DFT results

According to GGA-PBEsol, strontium orthovanadate (Sr3V2O8) (space group R-3m, #166) has a computed bandgap energy of 3.61 eV. Experiment gives Sr3V2O8 (R-3m) an optical gap of 3.85 eV (rhombohedral, fundamental absorption boundary, optical absorption).
At the PET-OMAD-S (machine-learned potential) level, CuNiAsO (space group P4/nmm, #129) shows a bulk modulus of 84 GPa.
At the r²SCAN level, InAgPd2Sc4 (space group R-3m, #166) (under biaxial strain of +0.5% in the (11-20) plane) shows a DOS near E_F (about ±0.2 eV) of 0.627 states/eV per atom, an energy relative to the unstrained structure of 0.350 meV/atom and a mean biaxial stress (tension positive) of 0.678 GPa.
According to HISS, Co2InAg3Cu4 (space group Amm2) has a total magnetic moment per atom of 0.37 μB per atom.